Tl<sub>5</sub>F<sub>3</sub>Br<sub>2</sub> (C2/m)
functional: PET-MAD-S 1.6 (machine-learned potential)
remark: without LO-TO splitting
highest optical phonon frequency at Γ: 242 cm^-1

LaRhPdSbAs (P4/nmm)
functional: PBEsol
remark: without LO-TO splitting
highest optical phonon frequency at Γ: 262 cm^-1